r²SCAN+rVV10 run on tetragonal (P42/nmc) Hf0.5Zr0.5O2:Sr with Sr at a cation-site fraction of 3.12% and compensating V_O at an O-site fraction of 1.56%, lattice-matched to the polar phase's (111) plane under -2% biaxial strain, own minimum-energy orientation, cation disorder from a single Zr16Hf15SrO63 SQS (remark: the tetragonal cell is distorted, and is tetragonal only on average) finished: mean Bader charge of Sr = 1.59 e, mean Bader charge of Hf = 2.73 e, mean Bader charge of Zr = 2.69 e, mean Bader charge of O = -1.36 e
r²SCAN+rVV10 run on polar orthorhombic (Pca21) HfO2 with Sr on 3.12% of the cation sites and compensating vacancies on 1.56% of the O sites, (111) film at -1% biaxial strain, one quasi-random Hf31SrO63 cell finished: mean Bader charge of Sr = 1.59 e, mean Bader charge of Hf = 2.72 e, mean Bader charge of O = -1.37 e
r²SCAN+rVV10 run on tetragonal (P42/nmc) ZrO2:Sr with Sr at a cation-site fraction of 3.12% and compensating V_O at an O-site fraction of 1.56%, lattice-matched to the polar phase's (001) plane under -2% biaxial strain, own minimum-energy orientation, cation disorder from a single Zr31SrO63 SQS finished: mean Bader charge of Sr = 1.59 e, mean Bader charge of Zr = 2.69 e, mean Bader charge of O = -1.35 e
r²SCAN+rVV10 run on non-polar orthorhombic (Pbcn) HfO2 with Sr on 6.25% of the cation sites and compensating vacancies on 3.12% of the O sites, with the dopants filling adjacent cation planes in turn, normal to the polar phase's b axis, stress-free, Hf30Sr2O62 cell finished: mean Bader charge of Sr = 1.61 e, mean Bader charge of Hf = 2.72 e, mean Bader charge of O = -1.37 e